Within M06-2X, AlTlPAs in P3m1 is found to have a calculated direct gap Eg,dir of 2.615 eV. Within r2SCAN, AlGaBP3 in P3m1 (at 8 gigapascals) is found to have an atomic volume of 16.3 Å³ per atom. Mo2Nb in Cmcm was studied in r2SCAN, where its N(E) within ~0.2 eV of EF equals 0.481 states/eV per atom. Na3SbS2Se2 in Fmm2 was studied in PET-OMAD-S (machine-learned potential), where its GH equals 10.30 GPa, its Hill Young's modulus EH equals 26.77 GPa, its Voigt-Reuss-Hill Poisson ratio ν_VRH equals 0.299, its longitudinal sound velocity vl (polycrystalline) equals 3.184 km/s, its polycrystalline transverse sound velocity equals 1.704 km/s and its Debye temperature from elastic wave velocities equals 196.1 K. Hf3Se2S3Te in P1 was studied in rVV10, where its bulk modulus K equals 34 GPa. Within r2SCAN, SnAgAuPd2 in P3m1 is found to have an atomic volume of 18.9 Å³ per atom. AuRhWV in Pmmm was studied in HSE12, where its lowest ω_opt(Γ) (< 0 if imaginary) equals 72.76 cm-1. Within PBEsol, NaK3Rb2O2Te in Pmm2 is found to have an atomic volume of 32.2 Å³ per atom. Within PBEsol, Zn2Ru3Ge in P2/m is found to have a N(E) within ~0.4 eV of EF of 1.007 states/eV per atom and a highest Γ-point phonon frequency of the simulation cell of 281.9 cm-1. Within HISS, Al6PAs4Sb in P3m1 (on the lattice of Ga6PAs4Sb) is found to have a calculated direct gap Eg,dir of 1.687 eV. ZrPtNiZn in Imm2 was studied in HSE06, where its N(E) within ~0.4 eV of EF equals 0.503 states/eV per atom. Within r2SCAN0+SOC, NaLiCdO2 in P3m1 is found to have a calculated bandgap of 3.44 eV.